First-principles data

clean β-Ga2O3(010) surface, etch step *Ga + *OH + HBr(g) → *Ga-Br + H2O(g) (HBr turning OH into H2O; once the site has reacted with 1 HBr), periodic slab with a lateral area of 1.37 nm²; rev-vdW-DF2//r2SCAN+rVV10 (remark: not checked against measurements; a barrierless path may exist; the barrier may be largely the molecule's release from another site; the surface is metastable, as it has a lower form); activation barrier (from the adsorbed state): 0.46 eV; transition-state energy (relative to the separated reactants): -0.12 eV; reverse barrier (from the adsorbed products): 1.14 eV
α-quartz SiO2(10-10) with 7.6 vicinal silanols per nm², etch step (*O)2SiF2 + Cl2(g) → (*O)SiClF2 + *OCl (Cl2 breaking the Si-O back bond; once the site has reacted with 1 HF), 1.31 nm² cell; RPBE//r2SCAN+rVV10 (remark: r2SCAN+rVV10 missed its lab check on barriers; a lower path may exist); activation barrier (from the adsorbed state): 2.95 eV; transition-state energy (relative to the separated reactants): 3.09 eV; reverse barrier: 0.43 eV; overall barrier (largest rise from any state to a later one): 3.09 eV
fluorinated α-Al2O3(0001), θ(F) = 15.3 nm⁻², ligand transfer F* + SiH2Cl2 → Cl* + SiH2FCl, which hands Cl to a top Al atom (originally bonded to 3 O and 3 F), lateral cell area of 1.37 nm²; r2SCAN+rVV10 (remark: this method missed its lab check on barriers; a surface atom is also pulled from its site); activation barrier (from the adsorbed state): 3.05 eV; transition-state energy (relative to the separated reactants): 2.78 eV; reverse barrier (from the adsorbed products): 0.96 eV; overall barrier (largest rise from any state to a later one, desorption included): 3.05 eV
amorphous Si3N4 with 4.3 F and 4.3 NH per nm², etch step (*N)2SiF2 + H(g) → (*N)SiF2• + *NH (H• breaking the Si-N back bond, from the N side; once the site has reacted with 1 HF), at a site with one Si that starts bonded to F at 1.58, F at 1.58, N at 1.72 and N at 1.74 Å, whose 1.74 Å bond breaks, 1.16 nm² cell; HSE06-D3(BJ)//r2SCAN+rVV10 (remark: this method missed its lab check on barriers; a lower path may exist; its edge-sharing tetrahedra may be unusually reactive; one patch of a glass that a learned potential made; one site of one small amorphous model; semilocal DFT tends to lower or remove radicals' barriers; the surface is metastable, as it has a lower form); activation barrier (from the adsorbed state): 1.41 eV; transition-state energy (relative to the separated reactants): 1.34 eV; reverse barrier: 1.71 eV; overall barrier (largest rise from any state to a later one): 1.41 eV
Ni(111) with 1.2 I per nm² on its terrace, etch step *Ni + *I → NiI(g) (the Ni is an adatom, and takes I from the terrace), 0.83 nm² cell; RPBE//r2SCAN+rVV10 (remark: not checked against measurements); activation barrier: 0.12 eV; reverse barrier (from the adsorbed products): 0.13 eV
(10-10)-oriented AlN surface, otherwise free of adsorbates, reaction B(C2H5)3(g) + NH2* → NH(B(C2H5)2)* + C2H6(g) (exchange with a surface group; the two bonds swap partners) at a surface Al atom, an adjacent nitrogen terminated by hydrogen, lateral cell area 1.23 nm²; rev-vdW-DF2//r2SCAN+rVV10 (remark: not checked against measurements); activation barrier (from the adsorbed state): 1.86 eV; transition-state energy (relative to the separated reactants): 0.09 eV; reverse barrier (from the adsorbed products): 2.27 eV
otherwise clean (110)-oriented AlSb surface, reaction PH3(g) + Cl* → PH2* + HCl(g) (exchange with a surface group; the molecule's H atom bonds to the surface group's Cl atom, and the rest of the molecule stays on the surface) at a surface Al atom, co-adsorbed H on an adjacent Sb, slab supercell with 1.61 nm² surface area per side; r2SCAN+rVV10 (remark: not checked against measurements; no saddle was found); activation barrier (from the adsorbed state): 2.30 eV
hydrogen-passivated Si0.5Ge0.5(100)-2×1 surface with a single H bonded to every dimer atom, etch step (*Si)2GeH2 → the surface without it + GeH2(g) (GeH2 leaving; once the site has reacted with 1 H2), at the Ge that starts bonded to H at 1.53, H at 1.54, Si at 2.39 and Si at 2.40 Å, whose 2.40 Å bond breaks, whose 2.39 Å bond breaks, 1.22 nm² cell; HSE06-D3(BJ)//r2SCAN+rVV10 (remark: r2SCAN+rVV10 missed its lab check on barriers; no saddle was found; one random arrangement of the alloy); activation barrier: 4.53 eV
clean (110) facet of GaSb, etch step *Ga + *SbH2 + HCl(g) → *Ga-Cl + SbH3(g) (HCl turning SbH2 into SbH3; once the site has reacted with 2 HCl), periodic slab with a lateral area of 1.58 nm²; RPBE//r2SCAN+rVV10 (remark: not checked against measurements; a higher saddle may lie on the way; the saddle covers only a later part of the step); activation barrier (from the adsorbed state): 0.81 eV; transition-state energy (relative to the separated reactants): 0.81 eV
Si(110):H (1 H per top Si), etch step (*Si)(*SiH)2SiI + HI(g) → (*SiH)2SiI2 + *SiH (HI breaking the Si-Si back bond), periodic slab with a lateral area of 1.25 nm²; HSE06-D3(BJ)//r2SCAN+rVV10 (remark: r2SCAN+rVV10 missed its lab check on barriers); activation barrier (from the adsorbed state): 2.51 eV; transition-state energy (relative to the separated reactants): 2.24 eV; reverse barrier: 2.57 eV; overall barrier (largest rise from any state to a later one): 2.51 eV
hydroxylated anatase TiO2(001), with 4.7 terminal OH per nm², reaction O-H* + TiCp2Me2 → O-Ti(C5H5)2Me* + CH4 (first ligand exchange), 1.28 nm² cell; r2SCAN+rVV10 (remark: this method missed its lab check on barriers); activation barrier (from the adsorbed state): 0.24 eV; transition-state energy (relative to the separated reactants): -0.53 eV; reverse barrier (from the adsorbed products): 2.05 eV; overall barrier (largest rise from any state to a later one, desorption included): 0.24 eV
hydrogen-passivated germanium (111) surface, reaction Ga(CH3)3(g) + H* → Ga(CH3)2* + CH4(g) (exchange with a surface group; the two bonds swap partners) at a surface Ge atom, 1.25 nm² slab cell; rev-vdW-DF2//r2SCAN+rVV10 (remark: not checked against measurements); activation barrier (from the adsorbed state): 0.89 eV; transition-state energy (relative to the separated reactants): 0.51 eV; reverse barrier (from the adsorbed products): 1.76 eV; overall barrier (largest rise from any state to a later one, desorption included): 0.89 eV
hydroxylated m-HfO2(-111) with 2.3 terminal and 2.3 bridging OH per nm², reaction O-SiH3* + H2O → O-SiH2(OH)* + H2 (co-reactant's ligand exchange; following O-H* + SiH3(NiPr2) → O-SiH3* + HNiPr2; the grafted Si is bonded to two O of the surface), periodic cell with a 1.31 nm² cross section; RPBE//r2SCAN+rVV10 (remark: r2SCAN+rVV10 missed its lab check on barriers; a higher saddle may lie on the way; the barrier may be largely the molecule's release from another site); activation barrier (from the adsorbed state): 1.06 eV; transition-state energy (relative to the separated reactants): 0.36 eV
clean GaN(10-10) surface, reaction PH3(g) → PH2* + H* (dissociative adsorption; PH2 goes to the Ga atom and H to the N atom) at two bonded surface atoms (bare Ga and bare N), 1.32 nm² slab cell; HSE06-D3(BJ)//r2SCAN+rVV10 (remark: r2SCAN+rVV10 missed its lab check on barriers); activation barrier (from the adsorbed state): 0.87 eV; transition-state energy (relative to the separated reactants): -0.26 eV; reverse barrier: 2.29 eV
(110)-oriented GaP surface, otherwise free of adsorbates, reaction AsH2* → AsH* + H* (decomposition of an adsorbed fragment; the group's H moves to a surface P atom that is three or more bonds from its site, and its As atom bonds to a surface P atom that is three or more bonds from its site) at two bonded surface atoms (Ga-AsH2 and P-H), periodic cell with a 1.25 nm² cross section; RPBE//r2SCAN+rVV10 (remark: r2SCAN+rVV10 missed its lab check on barriers; the saddle may be that of another motion); activation barrier: 1.47 eV; reverse barrier: 0.06 eV
amorphous Ta2O5 with 4.7 OH per nm², reaction O-H* + O-AlEt2* → (O)2AlEt* + C2H6 (later ligand exchange; following O-H* + AlEt3 → O-AlEt2* + C2H6; the grafted Al is bonded to one O and one OH of the surface), 1.27 nm² cell; RPBE//r2SCAN+rVV10 (remark: r2SCAN+rVV10 missed its lab check on barriers; one patch of a glass that a learned potential made); activation barrier: 1.00 eV; reverse barrier (from the adsorbed products): 1.73 eV